Computed values

TaTiW2 intermetallic (Fm-3m)
functional: rMS-RPBEl
density of states N(E) averaged over approximately EF ± 0.2 eV: 1.137 states/eV per atom
average electron speed at the Fermi level: 5.506 10⁵ m/s

PSeZn (Pmn21)
functional: vdW-DF-cx
density of states N(E) averaged over approximately EF ± 0.2 eV: 0.372 states/eV per atom
polarization-averaged intraband plasma energy: 4.601 eV
product of resistivity and electron mean free path, averaged over directions: 15.96 10⁻¹⁶ Ω m²

platinum copper arsenide (Pt2CuAs) (Fm-3m)
functional: HISS+SOC
density of states N(E) averaged over approximately EF ± 0.2 eV: 0.460 states/eV per atom
average electron speed at the Fermi level: 6.279 10⁵ m/s

MgAu3 (I4/mmm), on the lattice of TiAu3
functional: r2SCAN+SOC
density of states N(E) averaged over approximately EF ± 0.2 eV: 0.274 states/eV per atom
average electron speed at the Fermi level: 12.51 10⁵ m/s